{"compound": "a-InGaZnO₄ at a low density of 5.24 g/cm³", "system": "In atom (bonded to 5 O; 3.87 Å from the defect) at interstitial H (charge +1; as a hydroxyl; nearest metals In at 2.6 Å, Zn at 2.7 Å, Zn at 2.7 Å, Zn at 2.7 Å and Ga at 3.3 Å)", "method": "r2SCAN meta-GGA", "remark": "not checked against measurements; a learned potential made the glass; without the cell's charged background, about 0.2 eV higher per unit of positive charge; with the core hole its sign may differ", "initial-state chemical shift of the In 1s binding energy from its mean in the defect-free film [eV]": 0.31, "initial-state contribution to the In 1s binding energy shift, referenced to the same atom with no defect present [eV]": 0.09}